ordered In0.5Ga0.5N (#160), at 8 GPa | r2SCAN | change in volume: -4.428 %
Au2CuSbSe4 (#121), at 2 GPa | r2SCAN | change in volume: -2.919 %
ordered Sr0.5Ca0.5O (#123), at 4 GPa | r2SCAN | change in volume: -3.502 %
Ba2AuIn3 (#8), at 8 GPa | r2SCAN | change in volume: -14.86 %
ordered CdS0.8Se0.2 (#160), at 8 GPa | HSE06 | change in volume: -10.36 %
Pt3Ni2Au (#123), at 2.5 GPa | PBEsol | change in volume: -1.009 %
Sr2Fe2OSe2F2 (I4/mmm), at 4 GPa | r2SCAN | change in volume: -4.981 %
AlB2N3 (#119), at 12 GPa | r2SCAN | change in volume: -3.557 %